DFT results

formula & space group & case & functional & remark & average DOS within approximately ±0.4 eV of the Fermi level [states/eV per atom] \\
\hline
NbW$_{2}$S$_{5}$Te & - & atomically thin sheet & DFT-PBEsol & - & 0.442 \\
Ba$_{2}$SrPd$_{9}$ & C2/m & neutral palladium self-interstitial, 36-atom cell & DFT (r2SCAN) & doubtful: the average over energy may be far from the value at the Fermi level itself, and can even change the other way & 0.651 \\
AgSnBi & F$\bar{4}$3m & gold incorporated on the silver sublattice, 12.5% Au & LAK & - & 0.411 \\
Nb$_{5}$S$_{4}$ & I4/m & tellurium incorporated on the sulfur sublattice, 1 in 12 & WC & - & 0.528 \\
Ir$_{2}$Pt & I4/mmm & - & r2SCAN+rVV10 & - & 1.137 \\
RhPt$_{2}$Cu$_{8}$ & C2/m & neutral carbon in an interstitial position, 33-atom cell & HISS & - & 0.259 \\
HfNb2C3 & P-3m1 & Ti substituting for Nb, 1 in 8 & hybrid DFT (HSE06) & - & 0.222 \\
hexagonal C$_2$InSiTi$_4$ & #187 & - & DFT-PBEsol & - & 0.388 \\
Sr$_{2}$Au$_{3}$Ga$_{6}$ & P31m & - & DFT (LDA) & - & 0.409 \\
Cu2C3S3 & P-1 & Be substituting for Cu (site 2 of 3), 1 in 8 & hybrid DFT (HSE06) & - & 0.131 \\
YPdAl5 & P4/mmm & neutral N interstitial, 28-atom cell & DFT-PBEsol & - & 0.298 \\
YbCu$_{4}$Al$_{8}$ & Immm & - & DFT (r2SCAN) & doubtful & 0.496 \\